hybrid DFT (HSE06) run on ordered Rb₀.₅K₂.₅As(112̄0) surface (P3m1), 11.5 Å thick film finished: EA = 2.10 eV
DFT (PBEsol) run on LaCu₂F₆(010) surface (C2/m), 4.1 Å thick film finished: magnetic moment = 0.11 Bohr magnetons per atom
DFT (PBEsol) run on CaMg₆Zn₆ (P6/mmm), lead incorporated on the magnesium sublattice (15-fold site), on 1 of 18 sublattice sites finished: DOS within ~0.4 eV of E_F = 0.332 states/eV per atom
PET-OMAD-S (machine-learned potential) run on In₂Se(001) surface (C2/m), 12.2 Å thick film finished: surface energy per unit area = 0.35 J m⁻²
hybrid DFT (HSE06) run on SrGaSi(112̄0) surface (P6̄m2), 10.4 Å thick film (remark: doubtful: it includes the strain energy of another functional's geometry) finished: surface energy per unit area = 0.85 J m⁻²
r²SCAN+rVV10 run on LaRhNiSnAs(101) surface (P4/nmm), 11.9 Å thick film finished: work function φ = 3.29 eV
HSEsol run on Ni₂Ge (P6₃/mmc), zinc incorporated on the germanium sublattice, on 1 of 12 sublattice sites finished: DOS within ~0.4 eV of E_F = 0.378 states/eV per atom
r²SCAN+SOC run on Zr₄GaSb (P4/mcc), mercury incorporated on the gallium sublattice, on 1 of 4 sublattice sites (remark: doubtful: it includes the strain energy of another functional's geometry) finished: substitution energy E_sub = 1.17 eV